First-principles data

compound & case & theory & remark & result \\
\hline
amorphous In-Ga-O with In:Ga = 1:2 & O atom (bonded to 1 In and 2 Ga at 1.82 to 2.33 Å), pristine structure from quench run 8 & r2SCAN with semicore states & such values missed their lab check; a learned potential made the glass & ¹⁷O C_Q 6.08 MHz \\
amorphous Ga-Zn oxide (Ga:Zn = 1:5) & O atom (bonded to 1 Ga and 3 Zn; 3.72 Å from the defect) at interstitial H (charge -1; as a hydroxyl; nearest metals Zn at 2.5 Å, Zn at 2.5 Å, Zn at 3.3 Å, Zn at 3.4 Å and Zn at 3.6 Å) & r²SCAN & such values missed their lab check; a learned potential made the glass; it may ionize in a larger cell; metals trap two of the electrons, and in HSE06 such forms are almost never as stable as charge +1 & ¹⁷O C_Q 2.17 MHz; EFG asymmetry parameter η 0.88 \\
amorphous Ga-Zn-O with Ga:Zn = 5:1 & O atom (bonded to 3 Ga at 1.83 to 1.97 Å), pristine structure from quench run 7 & r2SCAN with semicore states & such values missed their lab check; a learned potential made the glass & ¹⁷O C_Q 5.33 MHz \\
amorphous Ga-Zn-O with Ga:Zn = 1:1 & O atom (bonded to 3 Ga; 2.68 Å from the defect) at interstitial H (charge +1; as a hydroxyl; nearest metals Ga at 2.4 Å, Zn at 2.4 Å, Ga at 2.7 Å, Ga at 2.7 Å and Zn at 2.9 Å) & r²SCAN & such values missed their lab check; a learned potential made the glass; includes a lasting rearrangement of the glass & ¹⁷O C_Q 4.06 MHz; EFG asymmetry parameter η 0.66 \\
amorphous In-Ga-O with In:Ga = 1:5 & O atom (bonded to 3 Ga at 1.88 to 1.91 Å), pristine structure from quench run 8 & LAK on r2SCAN geometries & such values missed their lab check; a learned potential made the glass & ¹⁷O C_Q 5.33 MHz \\
amorphous In-Zn oxide (In:Zn = 5:1) & O atom (bonded to 4 In at 2.21 to 2.29 Å), defect-free, quenched sample 7 & LAK on r2SCAN geometries & such values missed their lab check; a learned potential made the glass & ¹⁷O C_Q 2.34 MHz \\
amorphous multicomponent oxide with In, Ga and Zn cations in a mole ratio of 2:1:2 & O atom (bonded to 1 Ga and 2 Zn; 3.97 Å from the defect) at interstitial H (charge -1; as a hydroxyl; nearest metals Zn at 2.5 Å, In at 2.8 Å, In at 3.0 Å, In at 3.1 Å and Zn at 3.2 Å) & HSE06 on r2SCAN geometries & such values missed their lab check; a learned potential made the glass; metals trap two of the electrons, and in HSE06 such forms are almost never as stable as charge +1 & ¹⁷O C_Q 4.50 MHz \\
amorphous multicomponent oxide with In, Ga and Zn cations in a mole ratio of 1:4:1 & O atom (bonded to 3 Ga and 1 Zn; to 2 Ga and 1 Zn without the defect; 3.33 Å from the defect) at an O vacancy holding one H (charge +1; as H on metal; the missing O was bonded to 1 In, 1 Ga and 1 Zn; nearest metals Ga at 1.9 Å, In at 2.2 Å, Zn at 2.2 Å, Ga at 3.4 Å and Ga at 3.6 Å) & HSE06 on r2SCAN geometries & such values missed their lab check; a learned potential made the glass & ¹⁷O C_Q -2.90 MHz \\
a-Ga$_2$O$_3$ & O atom (bonded to 3 Ga; 3.87 Å from the defect) at interstitial H (charge +1; as a hydroxyl; nearest metals Ga at 2.4 Å, Ga at 2.7 Å, Ga at 3.1 Å, Ga at 3.3 Å and Ga at 3.3 Å) & r²SCAN & such values missed their lab check; a learned potential made the glass & ¹⁷O C_Q 4.51 MHz; EFG asymmetry parameter η 0.71 \\
amorphous In-Ga-O with In:Ga = 1:1 & O atom (bonded to 3 In and 1 Ga; to 2 In and 1 Ga without the defect; 2.74 Å from the defect) at interstitial H (charge -1; as H on metal; nearest metals In at 1.8 Å, In at 2.0 Å, Ga at 3.1 Å, Ga at 3.5 Å and Ga at 3.7 Å) & r²SCAN & such values missed their lab check; a learned potential made the glass; usually not the lowest form at this charge & ¹⁷O C_Q 2.47 MHz; EFG asymmetry parameter η 0.65 \\
amorphous In-Zn-O with In:Zn = 1:5 & O atom (bonded to 4 Zn; 3.84 Å from the defect) at interstitial H (charge -1; as a hydroxyl; nearest metals Zn at 2.4 Å, Zn at 2.4 Å, Zn at 2.4 Å, Zn at 2.6 Å and Zn at 2.7 Å) & LAK on r2SCAN geometries & such values missed their lab check; a learned potential made the glass; metals trap two of the electrons, and in HSE06 such forms are almost never as stable as charge +1; includes a lasting rearrangement of the glass & ¹⁷O C_Q 2.72 MHz \\
amorphous multicomponent oxide with In, Ga and Zn cations in a mole ratio of 1:1:2 & O atom (bonded to 1 In, 1 Ga and 1 Zn at 1.83 to 2.18 Å), pristine structure from quench run 8 & LAK on r2SCAN geometries & such values missed their lab check; a learned potential made the glass & ¹⁷O C_Q 2.99 MHz \\
amorphous multicomponent oxide with In, Ga and Zn cations in a mole ratio of 2:1:3 & O atom (bonded to 2 Ga and 2 Zn at 1.84 to 2.14 Å), pristine structure from quench run 7 & r2SCAN with semicore states & such values missed their lab check; a learned potential made the glass; the sign means little, as η is near 1 & ¹⁷O C_Q -2.74 MHz \\
a-In$_2$O$_3$ & O atom (of a hydroxyl; neighbours In at 2.17 Å (which has 4 O), In at 2.19 Å (6 O); H at 0.975 Å; 0.97 Å from the defect) at interstitial H (charge -1; as a hydroxyl; nearest metals In at 2.5 Å, In at 2.6 Å, In at 2.7 Å, In at 2.9 Å and In at 3.0 Å) & LAK on r2SCAN geometries & such values missed their lab check; a learned potential made the glass; it may ionize in a larger cell; metals trap two of the electrons, and in HSE06 such forms are almost never as stable as charge +1 & ¹⁷O C_Q -6.08 MHz; EFG asymmetry parameter η 0.21 \\
amorphous multicomponent oxide with In, Ga and Zn cations in a mole ratio of 2:3:1 & O atom (bonded to 2 Ga; to 2 Ga and 1 Zn without the defect; 3.49 Å from the defect) at interstitial H (charge -1; as H on metal; nearest metals Ga at 1.7 Å, Zn at 1.7 Å, Ga at 2.5 Å, In at 3.5 Å and In at 3.6 Å) & r²SCAN & such values missed their lab check; a learned potential made the glass; usually not the lowest form at this charge; includes a lasting rearrangement of the glass & ¹⁷O C_Q -6.23 MHz; EFG asymmetry parameter η 0.63 \\
amorphous In-Zn oxide (In:Zn = 2:1) & O atom (bonded to 4 In at 2.05 to 2.29 Å), defect-free, quenched sample 3 & LAK on r2SCAN geometries & such values missed their lab check; a learned potential made the glass & ¹⁷O C_Q -2.49 MHz \\
amorphous In-Ga-O with In:Ga = 2:1 & O atom (bonded to 2 In and 2 Ga; 3.88 Å from the defect) at an O vacancy (charge 0; the missing O was bonded to 1 In and 2 Ga; nearest metals In at 1.8 Å, Ga at 1.8 Å, Ga at 2.7 Å, Ga at 3.0 Å and In at 3.6 Å) & r²SCAN & such values missed their lab check; a learned potential made the glass; the structure isn't a minimum in HSE06; it may ionize in a larger cell & ¹⁷O C_Q 1.64 MHz; EFG asymmetry parameter η 0.60 \\
amorphous In-Ga-Zn oxide (In:Ga:Zn = 3:2:1) & O atom (neighbours Ga at 1.89 Å (which has 4 O), Ga at 1.93 Å (3 O), Zn at 2.02 Å (5 O), In at 2.35 Å (5 O); 2.51 Å from the defect) at an O vacancy holding one H (charge +1; as H on metal; the missing O was bonded to 2 In, 1 Ga and 1 Zn; nearest metals Ga at 1.9 Å, Zn at 2.1 Å, In at 2.3 Å, In at 2.7 Å and In at 3.2 Å) & r²SCAN & such values missed their lab check; a learned potential made the glass; the sign means little, as η is near 1 & ¹⁷O C_Q -3.21 MHz; EFG asymmetry parameter η 0.97 \\
amorphous Ga-Zn-O with Ga:Zn = 2:1 & O atom (bonded to 2 Ga and 1 Zn; 3.68 Å from the defect) at an O vacancy (charge +2; the missing O was bonded to 3 Ga; nearest metals Ga at 2.1 Å, Ga at 2.1 Å, Ga at 2.6 Å, Ga at 2.8 Å and Zn at 2.9 Å) & r²SCAN & such values missed their lab check; a learned potential made the glass & ¹⁷O C_Q -3.53 MHz; EFG asymmetry parameter η 0.67 \\
amorphous multicomponent oxide with In, Ga and Zn cations in a mole ratio of 10:1:1 & O atom (bonded to 4 In at 2.14 to 2.26 Å), pristine structure from quench run 7 & LAK on r2SCAN geometries & such values missed their lab check; a learned potential made the glass & ¹⁷O C_Q 2.63 MHz \\
amorphous phase of InGaZnO$_4$ (270 K/ps quench) & O atom (bonded to 1 In, 1 Ga and 1 Zn; 2.97 Å from the defect) at an O vacancy holding one H (charge -1; as H on metal; the missing O was bonded to 1 In, 1 Ga and 2 Zn; nearest metals Ga at 1.7 Å, Zn at 1.9 Å, In at 2.1 Å, Zn at 2.2 Å and Zn at 3.4 Å) & HSE06 on r2SCAN geometries & such values missed their lab check; a learned potential made the glass; metals trap two of the electrons, and in HSE06 such forms are almost never as stable as charge +1 & ¹⁷O C_Q 4.09 MHz \\
amorphous Ga-Zn-O with Ga:Zn = 1:2 & O atom (bonded to 2 Ga and 1 Zn at 1.86 to 1.94 Å), pristine structure from quench run 6 & r2SCAN with semicore states & such values missed their lab check; a learned potential made the glass & ¹⁷O C_Q 4.97 MHz \\
amorphous In-Zn-O with In:Zn = 1:2 & O atom (bonded to 1 In and 3 Zn; 2.68 Å from the defect) at an O vacancy holding one H (charge -1; as H on metal; the missing O was bonded to 2 In and 2 Zn; nearest metals Zn at 1.9 Å, In at 1.9 Å, Zn at 2.4 Å, In at 2.6 Å and Zn at 3.0 Å) & LAK on r2SCAN geometries & such values missed their lab check; a learned potential made the glass; it may ionize in a larger cell; metals trap two of the electrons, and in HSE06 such forms are almost never as stable as charge +1 & ¹⁷O C_Q -1.70 MHz \\